formula	space group	case	experiment	method	remark	result
tetragonal BeAg2SiTe4	I-42m	-	-	hybrid DFT (HSE06)	-	calculated band gap 0.84 eV
monoclinic palladium silicide (PdSi)	C2/m	on the lattice of NiSi	-	hybrid DFT (HSE06)	-	near-Fermi-level density of states (DOS, window half-width ≈ 0.2 eV) 0.181 states/eV per atom
monoclinic niobium cadmium iodide (NbCdI4)	C2/m	on the lattice of VCdI4	-	r2SCAN+D3(BJ)	doubtful: the cells may be in different spin or electronic states, so their differences needn't come from the stated change	average nearest-neighbour interatomic distance 2.858 Å; ⟨dNN⟩ (Nb site, 6-fold coordination) 2.864 Å
rhombohedral copper indium selenide (CuInSe2)	R-3m	-	CuInSe2 (chalcopyrite, I-42d): density = 5.77 g/cm³	DFT-PBEsol	-	crystal density 7.114 g/cc; average nearest-neighbour interatomic distance 2.650 Å; lattice constant a 3.824 Å; cell parameter along the c axis 18.60 Å; ⟨dNN⟩ (Cu site, 6-fold coordination) 2.599 Å
tetragonal AgCuZnSiTe4	I-4	-	-	AM05	-	lowest q = 0 optical phonon frequency ν_opt (minus sign if imaginary) 36.33 cm-1
LaPdCuZn	R3m	-1.5% biaxial strain in the (0001) plane	-	PET-OMat-S (machine-learned potential)	-	ΔE vs. the undeformed cell 3.887 meV/atom; mean in-plane stress σ∥ (positive = tensile) -2.100 GPa
Ce2AgAuSi2	P3m1	-3% uniaxial strain along [1-100]	-	DFT-PBEsol	-	lattice constant a 4.229 Å; cell parameter along the c axis 8.023 Å; crystal density 8.433 g/cc; average nearest-neighbour interatomic distance 2.666 Å; d_min(Au–first shell) 2.448 Å; longest center-to-vertex distance in the Au coordination polyhedron 2.472 Å
hexagonal Nb-Ag compound Nb4Ag3	P6/mmm	-	-	DFT-PBEsol	-	cell volume per atom 17.3 Å3/atom
PuSb	P63/mmc	-	PuSb (Fm-3m): formation enthalpy = -150 kJ/mol, or -0.77732 eV/atom (298 K)	DFT (LDA)	-	enthalpy of formation -0.42 eV atom⁻¹
rhombohedral Hg4ZnSeTe4	R3m	-1% uniaxial strain along [0001]	-	DFT (r2SCAN)	-	mean strain normal to the load axis 0.304 %
trigonal beryllium tin zinc selenide (BeSnZnSe3)	P3m1	-	-	DFT-PBEsol	-	enthalpy of formation -0.37 eV atom⁻¹
CaMgCo4	F-43m	+1.5% uniaxial strain along [001]	-	DFT-PBEsol	-	calculated band gap 0.00 eV
orthorhombic Mn-Fe-Co compound Mn2FeCo	Imm2	-	-	MEAM (force field)	without LO-TO splitting	ω_max(Γ) 269 cm-1
tetragonal ordered Ta0.5Nb0.5W3	P4/mmm	+1% biaxial strain in the (001) plane	-	DFT (r2SCAN)	-	cell volume per atom 16.6 Å3/atom
tetragonal W-Co-Mn-Ni compound W6CoMn2Ni3	P4mm	on the lattice of Fe6CoMn2Ni3	-	MGGAC	-	near-Fermi-level density of states (DOS, window half-width ≈ 0.4 eV) 0.709 states/eV per atom
hexagonal indium tin antimonide (InSnSb)	P6_3mc	-	-	MACE-MPA-0 (machine-learned potential)	-	enthalpy of formation 0.00 eV atom⁻¹